DFT results

formula; symmetry; case; method; remark; highest-frequency Γ mode without LO–TO splitting [cm⁻¹]
PdAu2Zn2; R-3m; -1.5% biaxial strain in the (0001) plane, other dimensions held; HSE06; without LO-TO splitting; 193